Calculated properties

* La3AlGa4SnO14 (space group P3): GGA-PBEsol energy of mixing from La3Ga5SnO14 and La3Al5SnO14 in the P321 structure 0.374 meV/atom